Computed values

Formula & Space group & Functional & Remark & Enthalpy of formation [eV atom⁻¹] \\
\hline
barium strontium calcium sulfide (Ba2SrCaS4) & Cmmm & PBEsol & - & -2.1 \\
Y4CuIn & P21/m & r²SCAN+SOC & doubtful: it includes the strain energy of another functional's geometry & -0.3 \\
La2CoAg intermetallic & P21/m & LDA & doubtful: it includes the strain energy of another functional's geometry & -0.1 \\
lanthanum yttrium gallium nitride (LaY2Ga3N6) & C2 & r²SCAN & - & -1.2 \\